DFT results

| Formula | Symmetry | System | Method | Remark | Result |
|---|---|---|---|---|---|
| zincblende InP | No. 216 | hydrogen in an interstitial position (H_i), charge 0, spin 1/2, about C3v symmetry, nucleus: P with 4 In at 2.55 to 2.56 Å, 6.49 Å from the atom with the most spin, mean of 3 alike | HSE06 | this charge is never the stable one; the isotropic part lacks core polarization | isotropic ³¹P hyperfine coupling constant 42.6 MHz; ³¹P dipolar HFC A_dip (A∥ = A_iso + 2A_dip) 4.78 MHz |
| post-reaction complex for the gas-phase ligand metathesis VCl4 + Al(C2H5)3 → V(C2H5)Cl3 + Al(C2H5)2Cl | - | doublet | PW6B95-D3(BJ)//ωB97X-D3(BJ) | not checked against measurements | H(298 K) − ΣH(free reactants, 298 K) -163.7 kJ mol⁻¹ |